{"compound": "TiAgB", "space_group": "R-3m", "method": "r2SCAN", "interband contribution to ε2 at 0.5 eV": 48, "interband contribution to ε2 at 0.75 eV": 61, "interband contribution to ε2 at 1 eV": 52, "interband contribution to ε2 at 1.25 eV": 55, "interband contribution to ε2 at 1.5 eV": 34, "interband contribution to ε2 at 2 eV": 13}
{"compound": "monoclinic MgNi₃As₂", "space_group": "C2/m, No. 12", "method": "r2SCAN", "interband contribution to ε2 at 3 eV": 12, "interband contribution to ε2 at 5 eV": 8.3}